Simulation summary

At the TASK on r2SCAN+rVV10 geometries level, 2H-MoTe2 (P63/mmc) with As on 1% of the Te sites (2.6×10²⁰ cm⁻³) (bulk layered crystal, periodic array of neutral dopants, at the undoped r2SCAN+rVV10 lattice, no spin-orbit coupling) (remark: not checked against measurements) shows a number of valence-band holes per acceptor of 1.